Calculated properties

Compound, Symmetry, System, Theory, Remark, Result
reaction Cu(cod)* → Cu* + cod* on Al/Cu-terminated η2-CuAl(001) (axes b < c < a), -, "cod: 1,5-cyclooctadiene", rev-vdW-DF2, -, "stretched Cu-C bond length in the TS geometry (bond breaking) 4.13 angstrom; ν_imag of the transition state (magnitude, slab frozen) 39 cm^-1; q_Bader(ads) at the TS -1.63 e; zero-point energy correction to the forward activation energy -0.02 eV"
3C-carborundum, "F-43m, #216", "B–Al defect pair (B_{Si}–Al_{Si}), 3C polytype, charge -1, Cs symmetry, local vibrational mode: the 2nd highest of 2, mainly a stretch of C-B, in a phonon gap", r²SCAN, -, mode KE fraction on one C (1.74 Å from defect B) 0.53; kinetic energy distribution (KED) fraction for the B atom in the defect 0.18; mode KE fraction on one C (1.68 Å from defect B) 0.04; mode KE fraction on one C (1.73 Å from defect B) 0.03
bare TiSi2 (001) substrate (C54 phase), -, "surface Ti atom (bonded to 8 Si, and to Cl and W of the adsorbate; level with the adsorbate-free surface's top heavy atom; one of 2 alike) beside reacted WCl6 (split into Cl3W (on Si and Ti) and 3 × Cl (on Ti)), surface concentration Γ = 0.64 nm⁻²", RPBE ΔSCF on r2SCAN+rVV10 geometries, "its lab check passed, but had no case like this; the thin slab distorts; the surface is metastable, as it has a lower form; other products may be lower", Ti 2p3/2 binding energy shift relative to the substrate peak 0.58 eV
bare α-Al2O3(0001), -, "surface Al atom (bonded to 3 O, and to F of the adsorbate; 0.3 Å above the adsorbate-free surface's top heavy atom; one of 3 alike) beside intact adsorbed TiF4, coverage 0.73 per nm²", PBEsol ΔSCF on r2SCAN+rVV10 geometries, "its lab check passed, but had no case like this; partly dissociated, with a bond stretched by over 18%", Al 2p3/2 binding energy shift relative to the substrate peak 0.52 eV
a Si vacancy near the interface of SiO2 on Si0.5Ge0.5(001) strained to Si, -, "2.2 Å into the Si0.5Ge0.5 from interface 1, at a site bonded to 2 Ge + 2 Si", HISS, one site in one model; not converged with the cell's size; the same calculation in HSE06 missed its lab check, effective Hubbard correlation energy U of the defect at charge -1 0.49 eV
a-Ga-Zn-O (cation ratio Ga:Zn = 2:1), -, "Ga atom (neighbours O at 1.80, 1.82, 1.86 and 1.88 Å; nearest metal Zn at 2.72 Å; 4.77 Å from the defect) at an O vacancy holding one H (charge 0; as H on metal; the missing O was bonded to 2 Ga and 2 Zn; nearest metals Ga at 1.8 Å, Ga at 2.0 Å, Zn at 2.1 Å, Zn at 2.7 Å and Zn at 2.8 Å)", LAK on r2SCAN geometries, a learned potential made the glass; this form is never the stable one in HSE06, l = 0 component of the spin population in the atom's PAW augmentation sphere 0.003 electrons; p-electron spin moment of the atom within its PAW sphere 0.002 electrons; d-projected spin population within the atomic PAW sphere 0.001 electrons
AlN, F-43m, "(110) surface, 18.5 Å slab, relaxed in the 1×1 cell, cut between atomic planes 1.54 Å apart, with Al and N outermost on both sides", r²SCAN, may be a surface state, binding energy of the highest occupied state relative to the vacuum level 5.83 eV
the reaction AlH2(iPr-amd)* → AlH2* + iPr-amd* on Al-terminated Ni2Al3(10-11), -, "iPr-amd: N,N'-diisopropylacetamidinate", harmonic transition-state theory on r2SCAN+rVV10//rev-vdW-DF2, the same calculation in rev-vdW-DF2 missed its lab check on barriers, log₁₀ of the forward rate constant k_f (s⁻¹) at 200 °C 2.0; log₁₀ of the forward rate constant k_f (s⁻¹) at 300 °C 4.0; log₁₀ of the forward rate constant k_f (s⁻¹) at 400 °C 5.4; base-10 logarithm of the per-site reverse rate constant in s⁻¹ at 300 °C and unit coverages -1.0; log10 of the reactive uptake coefficient per gas-surface collision at T = 300 °C 0.0